Calculated properties

Formula  Symmetry  Case  Method  Remark  Result  experiment
wurtzite gallium nitride  P6_3mc, #186  Cd-on-Ga substitution (CdGa), overall spin moment 1 μB when the defect charge is 0, 0 μB when it is -1  r2SCAN meta-GGA  this method missed its lab check  E(0/-1) - E_VBM 0.23 eV; E_CBM - E(0/-1) 2.13 eV  GaN (P63mc): defect level above the valence band 550 meV (for Cd, acceptor); GaN (wurtzite, P63mc): defect level above the valence band 0.55 eV (for Cd, acceptor, Ga site)
sellaite (magnesium fluoride)  -  interstitial Si (Si_i)  HSE06 hybrid DFT  a lower state may be missing; the host's gap may be too narrow; this method missed its lab check  E(+4/+2) - E_VBM 4.54 eV; E_CBM - E(+4/+2) 4.92 eV; E(+2/+1) - E_VBM 6.60 eV; E_CBM - E(+2/+1) 2.87 eV; E(+1/0) - E_VBM 6.93 eV; E_CBM - E(+1/0) 2.53 eV  -